r2SCAN meta-GGA predicts that ordered Sc<sub>0.5</sub>In<sub>0.5</sub>N (P3m1, no. 156) has a formation energy of -1.0 eV per atom. HISS predicts that the Li<sub>2</sub>SrAsH (100) surface (Cmcm, no. 63) (thickness t = 6.3 Å) has an ionization energy of 4.4 eV. DFT (PBEsol) gives the ordered PbS<sub>0.2</sub>Se<sub>0.4</sub>Te<sub>0.4</sub> (001) surface (Immm, no. 71) (thickness t = 11.0 Å) an electron affinity of 4.1 eV. MEAM (force field) gives the (010) surface of Ag<sub>5</sub>Cu<sub>4</sub> intermetallic (Fmmm, no. 69) (thickness t = 4.0 Å) a surface energy of 1.1 J/m².